Calculated properties

Crystal & Functional & Shortest bond from adsorbate Mo to surface N [Å] & Shortest bond from adsorbate Mo to surface Mo [Å] & Shortest bond from adsorbate C to surface Mo [Å] & Shortest bond from adsorbate O to surface Mo [Å] & Shortest bond from adsorbate N to surface Mo [Å] & Longest Mo-C bond length within the adsorbate [Å] \\
\hline
Mo(NH2)(CO)3 bound to the (001) face of β-Mo2N terminated by both molybdenum and nitrogen & rev-vdW-DF2 & 2.26 & 2.67 & 2.17 & 2.21 & 2.19 & 2.08 \\